intermetallic Mg₃Rh₂Ag₃ (P6̄2m)
functional: DFT-r2SCAN
reflectance (450 nm): 56 %
reflectance (550 nm): 54 %
reflectance (633 nm): 63 %
reflectance (650 nm): 64 %

intermetallic Ca₂Mg₃Ag₄ (Cmce)
functional: DFT-r2SCAN
reflectance (450 nm): 78 %
reflectance (550 nm): 82 %
reflectance (633 nm): 84 %
reflectance (650 nm): 84 %

intermetallic RhPtGa₄ (P4/mmm)
functional: DFT-r2SCAN
reflectance (450 nm): 39 %
reflectance (550 nm): 62 %
reflectance (633 nm): 82 %
reflectance (650 nm): 84 %

MoWLaSi₂C (Pmmm)
functional: DFT-r2SCAN
reflectance (450 nm): 45 %
reflectance (550 nm): 52 %
reflectance (633 nm): 55 %
reflectance (650 nm): 55 %

copper zinc tin selenide (CuZn₂SnSe₄) (I4̄2m)
functional: r2SCAN+rVV10
reflectance (450 nm): 27 %
reflectance (550 nm): 23 %
reflectance (633 nm): 26 %
reflectance (650 nm): 27 %

yttrium scandium sulfide (YSc₂S₄) (Cmcm)
functional: DFT-r2SCAN
reflectance (450 nm): 20 %
reflectance (550 nm): 16 %
reflectance (633 nm): 11 %
reflectance (650 nm): 11 %

intermetallic CaPd₅Sn₃ (Cmcm)
functional: DFT-r2SCAN
reflectance (450 nm): 53 %
reflectance (550 nm): 60 %
reflectance (633 nm): 63 %
reflectance (650 nm): 63 %

Nb6AlTe (Pm-3)
functional: DFT-r2SCAN
reflectance (450 nm): 57 %
reflectance (550 nm): 54 %
reflectance (633 nm): 57 %
reflectance (650 nm): 57 %

double perovskite OsNiBa₂O₆
functional: r2SCAN+U
reflectance (450 nm): 29 %
reflectance (550 nm): 22 %
reflectance (633 nm): 20 %
reflectance (650 nm): 19 %

intermetallic SrSc₄Pt₅ (P4/mmm)
functional: DFT-r2SCAN
reflectance (450 nm): 33 %
reflectance (550 nm): 52 %
reflectance (633 nm): 65 %
reflectance (650 nm): 67 %

intermetallic PdCu₅Al₆ (Cmmm)
functional: DFT-r2SCAN
reflectance (450 nm): 70 %
reflectance (550 nm): 68 %
reflectance (633 nm): 68 %
reflectance (650 nm): 68 %

Pd2HfGa (P63/mmc)
functional: DFT-r2SCAN
reflectance (450 nm): 45 %
reflectance (550 nm): 35 %
reflectance (633 nm): 28 %
reflectance (650 nm): 32 %